formula  system  method  remark  ¹⁷O quadrupole coupling constant (C_Q) [MHz]
low-density a-InGaZnO4 (ρ = 4.75 g/cm³)  O atom (bonded to 2 In and 1 Ga; 3.64 Å from the defect) at an O vacancy holding one H (charge +1; as H on metal; the missing O was bonded to 3 In; nearest metals In at 2.2 Å, In at 2.2 Å, In at 3.0 Å, Zn at 3.2 Å and In at 3.7 Å)  HSE06 on r2SCAN geometries  such values missed their lab check; a learned potential made the glass; the sign means little, as η is near 1  4.12